Computed values

Task: estimate the r²SCAN+rVV10 result for a single Cu adatom on β-Si3N4(10-10) with 4.5 NH2 and 4.5 NH per nm² (not reacted with the substrate) (remark: this method missed its lab check; may include a change of the surface itself).
Answer: binding energy relative to the free atom (positive = bound) 1.27 eV

Q: What does LDA give for wurtzite GaN ((0001) film at -1% biaxial strain) (remark: not checked against measurements)?
A: The lattice constant a is 3.121 Å and the c-axis lattice parameter is 5.166 Å.